Q: What does DFT (r2SCAN) give for Ga8Ag3Sr3 in No. 71?
A: The plasma frequency is 3.87 eV, the rms Fermi velocity is 6.25 ×10⁵ m/s, the resistivity times mean free path is 21.4 ×10⁻¹⁶ Ω m², the lowest plasma frequency is 3.52 eV, the highest plasma frequency is 4.31 eV and the resistivity times mean free path along best axis is 17.0 ×10⁻¹⁶ Ω m².

Q: What does DFT (r2SCAN) give for PdTa2Ti in No. 99?
A: The plasma frequency is 5.09 eV, the rms Fermi velocity is 4.72 ×10⁵ m/s, the resistivity times mean free path is 9.43 ×10⁻¹⁶ Ω m², the lowest plasma frequency is 3.99 eV, the highest plasma frequency is 5.56 eV and the resistivity times mean free path along best axis is 7.99 ×10⁻¹⁶ Ω m².

Task: estimate the DFT (r2SCAN) result for Al4Zr9O3 in No. 194.
Answer: plasma frequency 1.76 eV, rms Fermi velocity 1.66 ×10⁵ m/s, resistivity times mean free path 29.9 ×10⁻¹⁶ Ω m², lowest plasma frequency 1.59 eV, highest plasma frequency 1.84 eV and resistivity times mean free path along best axis 27.2 ×10⁻¹⁶ Ω m²

Task: estimate the DFT (r2SCAN) result for Rh2Ru2Ni in No. 15.
Answer: plasma frequency 3.91 eV, rms Fermi velocity 2.60 ×10⁵ m/s, resistivity times mean free path 9.47 ×10⁻¹⁶ Ω m², lowest plasma frequency 3.68 eV, highest plasma frequency 4.10 eV and resistivity times mean free path along best axis 8.78 ×10⁻¹⁶ Ω m²

Task: estimate the r2SCAN+U+rVV10 result for CuRbBr3 in No. 139.
Answer: plasma frequency 0.56 eV, rms Fermi velocity 2.29 ×10⁵ m/s, resistivity times mean free path 405 ×10⁻¹⁶ Ω m², lowest plasma frequency 0.25 eV, highest plasma frequency 0.66 eV and resistivity times mean free path along best axis 302 ×10⁻¹⁶ Ω m²

Task: estimate the DFT (r2SCAN) result for RuFeScSi2 in No. 119.
Answer: plasma frequency 2.75 eV, rms Fermi velocity 2.76 ×10⁵ m/s, resistivity times mean free path 20.9 ×10⁻¹⁶ Ω m², lowest plasma frequency 2.64 eV, highest plasma frequency 2.95 eV and resistivity times mean free path along best axis 17.8 ×10⁻¹⁶ Ω m²

Q: What does DFT (r2SCAN) give for InMn5Ti6 in No. 71?
A: The plasma frequency is 3.62 eV, the rms Fermi velocity is 2.90 ×10⁵ m/s, the resistivity times mean free path is 13.2 ×10⁻¹⁶ Ω m², the lowest plasma frequency is 3.22 eV, the highest plasma frequency is 3.97 eV and the resistivity times mean free path along best axis is 12.2 ×10⁻¹⁶ Ω m².

Task: estimate the DFT (r2SCAN) result for In2Cu in No. 70.
Answer: plasma frequency 7.11 eV, rms Fermi velocity 11.1 ×10⁵ m/s, resistivity times mean free path 11.5 ×10⁻¹⁶ Ω m², lowest plasma frequency 6.66 eV, highest plasma frequency 7.55 eV and resistivity times mean free path along best axis 10.5 ×10⁻¹⁶ Ω m²

Task: estimate the DFT (r2SCAN) result for Ga5Au2Ba in No. 71.
Answer: plasma frequency 4.67 eV, rms Fermi velocity 7.46 ×10⁵ m/s, resistivity times mean free path 17.7 ×10⁻¹⁶ Ω m², lowest plasma frequency 4.18 eV, highest plasma frequency 4.96 eV and resistivity times mean free path along best axis 15.7 ×10⁻¹⁶ Ω m²

Q: What does r2SCAN+rVV10 give for TaNi2Te2 in Pnma?
A: The plasma frequency is 2.81 eV, the rms Fermi velocity is 3.56 ×10⁵ m/s, the resistivity times mean free path is 23.6 ×10⁻¹⁶ Ω m², the lowest plasma frequency is 0.56 eV, the highest plasma frequency is 3.65 eV and the resistivity times mean free path along best axis is 14.1 ×10⁻¹⁶ Ω m².

Q: What does DFT (r2SCAN) give for Au6Cu5Ni in No. 71?
A: The plasma frequency is 6.82 eV, the rms Fermi velocity is 8.66 ×10⁵ m/s, the resistivity times mean free path is 9.62 ×10⁻¹⁶ Ω m², the lowest plasma frequency is 6.60 eV, the highest plasma frequency is 7.02 eV and the resistivity times mean free path along best axis is 9.11 ×10⁻¹⁶ Ω m².

Task: estimate the DFT (r2SCAN) result for La2PtSn3 in Pmm2.
Answer: plasma frequency 2.65 eV, rms Fermi velocity 4.05 ×10⁵ m/s, resistivity times mean free path 31.5 ×10⁻¹⁶ Ω m², lowest plasma frequency 2.24 eV, highest plasma frequency 2.95 eV and resistivity times mean free path along best axis 26.0 ×10⁻¹⁶ Ω m²

Q: What does DFT (r2SCAN) give for AgBa5Si2 in No. 140?
A: The plasma frequency is 1.76 eV, the rms Fermi velocity is 2.65 ×10⁵ m/s, the resistivity times mean free path is 45.2 ×10⁻¹⁶ Ω m², the lowest plasma frequency is 1.68 eV, the highest plasma frequency is 1.90 eV and the resistivity times mean free path along best axis is 40.7 ×10⁻¹⁶ Ω m².

Q: What does DFT (r2SCAN) give for Zr6Sn2C in Fm-3m?
A: The plasma frequency is 1.47 eV, the rms Fermi velocity is 2.49 ×10⁵ m/s and the resistivity times mean free path is 63.8 ×10⁻¹⁶ Ω m².

Task: estimate the DFT (r2SCAN) result for In6MgBa2 in No. 164.
Answer: plasma frequency 3.49 eV, rms Fermi velocity 5.54 ×10⁵ m/s, resistivity times mean free path 24.3 ×10⁻¹⁶ Ω m², lowest plasma frequency 2.57 eV, highest plasma frequency 3.87 eV and resistivity times mean free path along best axis 20.5 ×10⁻¹⁶ Ω m²

Task: estimate the DFT (r2SCAN) result for Co4Tm5Si14 in No. 14.
Answer: plasma frequency 1.91 eV, rms Fermi velocity 2.80 ×10⁵ m/s, resistivity times mean free path 42.4 ×10⁻¹⁶ Ω m², lowest plasma frequency 0.96 eV, highest plasma frequency 2.24 eV and resistivity times mean free path along best axis 29.3 ×10⁻¹⁶ Ω m²

Task: estimate the r2SCAN+rVV10 result for Y6IrCl10 in P-1.
Answer: plasma frequency 0.22 eV, rms Fermi velocity 0.97 ×10⁵ m/s, lowest plasma frequency 0.14 eV, highest plasma frequency 0.30 eV, resistivity times mean free path along best axis 747 ×10⁻¹⁶ Ω m² and spin polarisation of current -93 %

Task: estimate the DFT (r2SCAN) result for Mo2Al13 in P-1.
Answer: plasma frequency 3.43 eV, rms Fermi velocity 5.52 ×10⁵ m/s, resistivity times mean free path 25.4 ×10⁻¹⁶ Ω m², lowest plasma frequency 2.48 eV, highest plasma frequency 4.48 eV and resistivity times mean free path along best axis 16.6 ×10⁻¹⁶ Ω m²

Task: estimate the DFT (r2SCAN) result for Au6MgCa in No. 123.
Answer: plasma frequency 7.18 eV, rms Fermi velocity 10.5 ×10⁵ m/s, resistivity times mean free path 10.4 ×10⁻¹⁶ Ω m², lowest plasma frequency 7.12 eV, highest plasma frequency 7.30 eV and resistivity times mean free path along best axis 10.0 ×10⁻¹⁶ Ω m²

Task: estimate the DFT (r2SCAN) result for ZrPt2Ge in No. 63.
Answer: plasma frequency 3.89 eV, rms Fermi velocity 4.79 ×10⁵ m/s, resistivity times mean free path 16.1 ×10⁻¹⁶ Ω m², lowest plasma frequency 2.59 eV, highest plasma frequency 4.43 eV and resistivity times mean free path along best axis 12.4 ×10⁻¹⁶ Ω m²

Task: estimate the DFT (r2SCAN) result for Ti12InSn3 in Pmmm.
Answer: plasma frequency 2.36 eV, rms Fermi velocity 2.62 ×10⁵ m/s, resistivity times mean free path 24.3 ×10⁻¹⁶ Ω m², lowest plasma frequency 2.32 eV, highest plasma frequency 2.39 eV and resistivity times mean free path along best axis 23.3 ×10⁻¹⁶ Ω m²

Task: estimate the DFT (r2SCAN) result for SnCoEr in No. 62.
Answer: plasma frequency 1.56 eV, rms Fermi velocity 1.93 ×10⁵ m/s, resistivity times mean free path 42.9 ×10⁻¹⁶ Ω m², lowest plasma frequency 1.48 eV, highest plasma frequency 1.62 eV and resistivity times mean free path along best axis 42.3 ×10⁻¹⁶ Ω m²

Task: estimate the DFT (r2SCAN) result for Y2Zn17 in R-3m.
Answer: plasma frequency 4.30 eV, rms Fermi velocity 7.37 ×10⁵ m/s, resistivity times mean free path 20.4 ×10⁻¹⁶ Ω m², lowest plasma frequency 4.26 eV, highest plasma frequency 4.40 eV and resistivity times mean free path along best axis 20.1 ×10⁻¹⁶ Ω m²

Q: What does DFT (r2SCAN) give for Al6FeSi2 in No. 189?
A: The plasma frequency is 4.58 eV, the rms Fermi velocity is 7.91 ×10⁵ m/s, the resistivity times mean free path is 19.7 ×10⁻¹⁶ Ω m², the lowest plasma frequency is 3.16 eV, the highest plasma frequency is 6.56 eV and the resistivity times mean free path along best axis is 10.5 ×10⁻¹⁶ Ω m².